Simulation summary

| Compound | System | Method | Remark | EB(Cu 2p3/2) (EF = 0, calibrated to one experimental line) [eV] | Cu 2p3/2 chemical shift referenced to the substrate's own Cu 2p3/2 line [eV] | Initial-state Cu 2p3/2 chemical shift referenced to the substrate signal [eV] | Final-state term of ΔEB(Cu 2p3/2) relative to the substrate peak [eV] |
|---|---|---|---|---|---|---|---|
| pristine copper (100) substrate | surface Cu atom (bonded to 8 Cu, and to Si of the adsorbate; level with the adsorbate-free surface's top heavy atom; one of 2 alike) beside reacted Si2Cl6 (split into Cl5Si2 (on Cu) and Cl (on Cu)), coverage 0.99 per nm² | r²SCAN ΔSCF on r²SCAN+rVV10 geometries | its lab check passed, but had no case like this; other products may be lower | 932.88 | 0.07 | -0.03 | 0.10 |